Simulation summary

Within r²SCAN, Ruddlesden-Popper Sr3Mo2O7 in I4/mmm is found to have a largest atomic moment of 0.82 μB, a magnetisation of 0.00 T, a size of the spin polarisation at Fermi level of 0.00 % and a lead of parallel spins over the best other order of -132 meV per magnetic atom.
Within r2SCAN+U, La₅Mo₂O₁₂ in C2, #5 is found to have a largest atomic moment of 1.04 μB and a magnetisation of 0.00 T.
Within r²SCAN, Sc₃Si₂ in P4/mbm, #127 (remark: the magnetic order is undecided) is found to have a largest atomic moment of 0.14 μB, a magnetisation of 0.07 T, a size of the spin polarisation at Fermi level of 9 % and a lead of parallel spins over the best other order of 2 meV per magnetic atom.
Mn₄Sb₂O₉ in P3̄c1, #165 was studied in r²SCAN, where its largest atomic moment equals 4.14 μB, its magnetisation equals 0.00 T and its lead of parallel spins over the best other order equals -55 meV per magnetic atom.